compound & case & functional & remark & result \\
\hline
amorphous mixed oxide of indium, gallium and zinc in the atomic proportions 2:2:1 & O atom (bonded to 1 Ga and 2 Zn; 3.37 Å from the defect) at interstitial H (charge -1; as H on metal; nearest metals Ga at 1.7 Å, Zn at 1.8 Å, Zn at 2.7 Å, Ga at 3.0 Å and Ga at 3.1 Å) & LAK on r²SCAN geometries & such values missed their lab check; a learned potential made the glass; usually not the lowest form at this charge & ¹⁷O C_Q 3.08 MHz \\
bare a-Al2O3 & etch step HBr(g) → Br (on 1 Al) + H (on 1 O) (HBr splitting its H-Br bond, starting over Al and O), 1.11 nm² supercell & r²SCAN+rVV10 & one patch of a glass that a learned potential made & ΔZPE_ads (before reaction) 0.05 eV; zero-point energy difference, product minus isolated reactants 0.15 eV \\
noncentrosymmetric orthorhombic Pca2₁ polymorph of Hf0.5Zr0.5O2 & biaxially strained (+3%) (001) film, single Hf16Zr16O64 SQS, coherent polarization reversal by exchange of the polar and nonpolar spacer layers & DFT (r2SCAN) & the same calculation in r2SCAN+rVV10 missed its lab check; real films switch at far lower fields & intrinsic switching field from the maximum slope of the energy path, forward 30.5 MV/cm; intrinsic coercive field for backward switching, from the steepest slope of the energy path 33.2 MV/cm \\
Hf_Zn-H complex near the a-HfO2/a-InGaZn4O7 interface & at a depth of 2.1 Å in amorphous InGaZn4O7 from interface 1 & DFT (r2SCAN) & one site in one model; not checked against measurements & reaction energy of passivation with H2 as the atomic reservoir, EF at midgap of amorphous InGaZn4O7 (negative if exothermic) -1.53 eV \\